Computed values

Compound	Symmetry	Case	Functional	Bulk modulus [GPa]
tetragonal La₂ThTi₂N₆	#139	NM calculation	DFT-r2SCAN	182
orthorhombic LuNiSi₂	#71	-	DFT-r2SCAN	132